Computed values

gas-phase dissociative electron attachment e⁻ + Mo(NtBu)(NH2) → Mo(NH2) + NtBu⁻ by CCSD(T)//ωB97X-D3(BJ) (remark: not checked against measurements; a structure keeps a stray imaginary mode) -> thermochemical threshold at 0 K 4.67 eV
sinoite (Si2N2O), Ge on the Si site (GeSi), M_tot = 1 μ_B at q = -1, M_tot = 0 μ_B at q = -2 by DD-r2SCAN (remark: one charge is never the lowest (negative U); it has rearranged away from the named sites; the same atoms are lower as another defect; one vibration describes it poorly; such barriers missed their lab check, and real ones can be far lower) -> E_b,n (classical, CC diagram, q = -1 before capture) 0.01 eV, electron capture barrier from Marcus theory (initial charge state -1) 0.00 eV, nonradiative hole capture barrier in the Marcus approximation, charge state -2 before capture 1.48 eV
gaseous Fe(C2Me2)(CO)4, name: (2-butyne)tetracarbonyliron by ωB97X-D3(BJ) -> ZPE 3.303 eV
C [Fd-3m], Ge on C's site next to a vacancy of C, charge +1, spin 1/2, about C2h symmetry, nucleus: C with 3 C at 1.51 to 1.52 Å and 1 Ge at 2.04 Å, 2.76 Å from the atom with the most spin, mean of 4 alike by DD-PBE0 on HSE06 geometries -> isotropic ¹³C hyperfine coupling constant 23.2 MHz, ¹³C anisotropic hyperfine parameter b (A∥ = a + 2b) 8.47 MHz, ∫(ρ↑ − ρ↓) dV over the atom's Voronoi cell 0.070 electrons
α-Al2O3(0001) slab with a fluorinated surface holding 10.2 F per nm², ligand transfer F* + Zn(C2H5)2 → C2H5* + ZnF(C2H5), which hands C2H5 to a top Al atom (originally bonded to 2 O and 2 F), surface unit cell of 1.37 nm² by r2SCAN+rVV10 (remark: this method missed its lab check on barriers; the starting site has a lower form) -> activation energy E_a, referenced to the adsorbed state 0.06 eV, transition-state energy relative to the separated reactants -0.75 eV, reverse reaction barrier with the products still adsorbed 0.04 eV
H-covered Ge(111) with one adatom bound to each topmost Ge, etch step (*Ge)GeH2F → *GeH + GeHF(g) (GeHF leaving), 1.25 nm² supercell by HSE06-D3(BJ)//r2SCAN+rVV10 with a ωB97M-V cluster correction (remark: r2SCAN+rVV10 missed its lab check on barriers) -> activation energy 1.78 eV, overall energy barrier (largest increase from any state to a subsequent one, including desorption) 1.78 eV
tantalum nitride (TaN) [P-6m2], Cl_{i} migration, resting state: Cl_N + kicked-out N by RPBE on rescaled r2SCAN geometries (remark: not checked against measurements; the small cell strains the interstitial, raising its energy; the small cell strains the saddle, raising its energy; a lower path may have been missed; reaching this path from the most stable site may cost more) -> 3D migration energy barrier E_m without zero-point correction 4.21 eV, 3D diffusion barrier with r2SCAN zero-point correction 4.19 eV
silanol-terminated SiO2 (α-cristobalite, (101) face) with 4.9 single ≡Si–OH sites per nm², surface O atom (bonded to Si, and to Y of the adsorbate; 0.2 Å below the adsorbate-free surface's top heavy atom) beside the adsorbed product of the step O-Y(MeCp)2* + O3 → O-Y(MeCp)(MeCpO3)* (earlier: Y(MeCp)3 binds at O-H and loses MeCp as MeCpH), surface coverage 0.61 nm⁻² by r2SCAN on r2SCAN+rVV10 geometries (remark: the product may have lower forms) -> Bader charge on O in the ground state -1.55 e, Q_Bader of O (final state, incl. core-hole charge) -0.87 e
rutile TiO2, Zn on the Ti site (ZnTi), charge -1, spin 1/2, about Cs symmetry, nucleus: O with 3 Ti at 1.93 to 1.98 Å, 2.68 Å from the atom with the most spin, mean of 2 alike by r2SCAN on HSE06 geometries (remark: this charge is never the stable one) -> ¹⁷O NQCC 1.40 MHz, ∫(ρ↑ − ρ↓) dV over the atom's Voronoi cell 0.031 electrons
4H-SiC, C–O complex (CSi–OC), 4H polytype, charge +1, spin 1/2, on the hexagonal site of C and the quasi-cubic site of Si, about Cs symmetry, nucleus: O with 3 Si at 1.83 Å, part of the defect, 2.79 Å from the atom with the most spin by r2SCAN on HSE06 geometries -> ¹⁷O NQCC 6.59 MHz, ∫(ρ↑ − ρ↓) dV over the atom's Voronoi cell 0.018 electrons
AlFI* → AlF* + I* over the clean Al-terminated D023-ZrAl3(110) surface by RPBE//rev-vdW-DF2 -> activation energy from the adsorbed reactant 0.14 eV
hafnon (HfSiO4), Sn on the Hf site (SnHf), charge -1, spin 1/2, about D2d symmetry, nucleus: Si with 4 O at 1.61 to 1.63 Å, 3.02 Å from the atom with the most spin, mean of 2 alike by HSE06 (remark: this charge is never the stable one; the isotropic part lacks core polarization) -> ²⁹Si Fermi contact term 2.95 MHz, anisotropic part b of the silicon-29 hyperfine interaction (where A∥ = a + 2b) -0.77 MHz
rock salt MgO, Ga–H complex (Ga_{Mg}–H_{i}), charge +1, spin 1/2, about C4v symmetry, nucleus: Mg with 6 O at 2.08 to 2.12 Å, 4.46 Å from the atom with the most spin, mean of 4 alike by HSE06 (remark: this charge is never the stable one; the isotropic part lacks core polarization) -> ²⁵Mg HFC principal component A_ii (smallest in magnitude) -3.03 MHz, principal value of A(²⁵Mg) with the second-largest magnitude -3.04 MHz, ²⁵Mg principal hyperfine coupling constant of largest magnitude -3.85 MHz
gaseous CF3Cl, name: chlorotrifluoromethane by binary-encounter-Bethe (BEB) theory on G0W0 levels//ωB97X-D3(BJ) (remark: not checked against measurements) -> E(σ_max) for electron-impact ionization 102 eV
magnesium zinc selenide (MgZn7Se8) [F-43m], Bi on the Zn site (BiZn), at the 4b lattice site of an ordered alloy, with 4 selenium neighbours averaging 2.47 Å from the site, atoms exchanged with the pure elemental phases by HSE06 (remark: not checked against measurements) -> formation energy with the Fermi level at midgap 2.35 eV, favoured charge state with the Fermi energy at the middle of the band gap 1 e, E_f(q = +1, E_F = E_VBM) 1.10 eV, E_f(q = 0, E_F = E_VBM) 3.22 eV
In-on-Si substitutional defect near the amorphous SiO2/amorphous InGaZnO4 heterointerface, at a depth of 2.1 Å in amorphous SiO2 from interface 2, 4-fold coordinated by O by HSE06 (remark: one site in one model; a metastable level; includes a wider rearrangement of the stack; involves a charge at which the stack's own anions bond to each other; not converged with the cell's size; this method missed its lab check; includes rebonding) -> ΔQ = (Σ m_i ΔR_i²)^½ between charge states +1 and 0 9.6 amu^½ Å